{"formula": "Fr₄OCl₂", "case": "film with its surfaces parallel to the (100) planes, ~14 Å thick, indexed on the ordered crystal's axes", "xc": "HISS+SOC", "E_vac − E_CBM [eV]": 1.32}
{"formula": "orthorhombic SnGeTe₂", "sg": "#26", "case": "free-standing 2D crystal, 3-layer slab", "xc": "LDA", "remark": "doubtful", "E_vac − E_CBM [eV]": 3.61}